First-principles data

## Re<sub>3</sub>P<sub>4</sub> in P-1, triclinic, neutral vacancy on the Re sublattice (6-fold site), periodic cell with 35 atoms
HISS results
near-Fermi-level density of states (DOS, window half-width ≈ 0.4 eV): 0.224 states/eV per atom

## PtNi3Si4 in P21/m, Zn substituting for Si (next to 6 Ni and 2 Si), 1 in 16
HISS results
near-Fermi-level density of states (DOS, window half-width ≈ 0.4 eV): 0.177 states/eV per atom

## NiCuAg<sub>5</sub>Zn in Pmmm, orthorhombic
mBEEF results
near-Fermi-level density of states (DOS, window half-width ≈ 0.4 eV): 0.378 states/eV per atom

## ZrCuAl<sub>2</sub> in P4/mmm, tetragonal, neutral interstitial C, periodic cell with 32 atoms
DFT (r2SCAN) results
near-Fermi-level density of states (DOS, window half-width ≈ 0.4 eV): 0.338 states/eV per atom

## Ta5B2Si in Fmmm, Sn substituting for Si, 1 in 4
r2SCAN+D3(BJ)-ATM+SOC results
near-Fermi-level density of states (DOS, window half-width ≈ 0.4 eV): 0.314 states/eV per atom

## Ta2WVS8 in P3m1
DFT (r2SCAN) results
near-Fermi-level density of states (DOS, window half-width ≈ 0.4 eV): 0.308 states/eV per atom
DOS spin polarization near E<sub>F</sub>: -25.73 %
maximum spin magnetic moment on a single atom: 1.003 μB

## BaNiCu2 in R3m, neutral Ni vacancy, 32-atom cell
r2SCAN+rVV10 results
near-Fermi-level density of states (DOS, window half-width ≈ 0.4 eV): 0.554 states/eV per atom

## MnRe<sub>5</sub>Cd<sub>2</sub>Ge<sub>4</sub> in Cmmm, orthorhombic
DFT-PBEsol results
remark: not the ground state
near-Fermi-level density of states (DOS, window half-width ≈ 0.4 eV): 0.636 states/eV per atom
DOS spin polarization near E<sub>F</sub>: -10.02 %
G<sub>VRH</sub>: 86.30 GPa
Young's modulus E in the Hill approximation: 221.7 GPa
ω<sub>max</sub>(Γ) of the simulation cell: 288.9 cm-1
maximum spin magnetic moment on a single atom: 2.786 μB

## PtNi<sub>5</sub>Al<sub>6</sub> in Pmmm, orthorhombic, neutral vacancy on the Ni sublattice (site 3 of 3), periodic cell with 24 atoms
DFT-PBEsol results
near-Fermi-level density of states (DOS, window half-width ≈ 0.4 eV): 0.401 states/eV per atom

## Y2RuIn3 in P63/mmc
hybrid DFT (HSE06) results
near-Fermi-level density of states (DOS, window half-width ≈ 0.4 eV): 0.415 states/eV per atom

## RuIr3 in C2/m, Ni substituting for Ir (site 3 of 3), 1 in 24
DFT-PBEsol results
near-Fermi-level density of states (DOS, window half-width ≈ 0.4 eV): 0.931 states/eV per atom

## BiSbAs2 in Pm
DFT (r2SCAN) results
near-Fermi-level density of states (DOS, window half-width ≈ 0.4 eV): 0.124 states/eV per atom

## Zr<sub>2</sub>Ru<sub>3</sub>NiSi<sub>2</sub>Ge in Amm2, orthorhombic
hybrid DFT (HSE06) results
near-Fermi-level density of states (DOS, window half-width ≈ 0.4 eV): 0.420 states/eV per atom

## 1T-NbS2 in P-3m1, Se substituting for S, 1 in 18
optB88-vdW results
near-Fermi-level density of states (DOS, window half-width ≈ 0.4 eV): 0.538 states/eV per atom

## Sr<sub>3</sub>NbFe<sub>2</sub>O<sub>9</sub> in P-3m1, trigonal
hybrid DFT (HSE06) results
near-Fermi-level density of states (DOS, window half-width ≈ 0.4 eV): 0.086 states/eV per atom
DOS spin polarization near E<sub>F</sub>: 100 %
maximum spin magnetic moment on a single atom: 3.928 μB

## RhZn<sub>15</sub> in P312, trigonal
DFT (r2SCAN) results
near-Fermi-level density of states (DOS, window half-width ≈ 0.4 eV): 0.226 states/eV per atom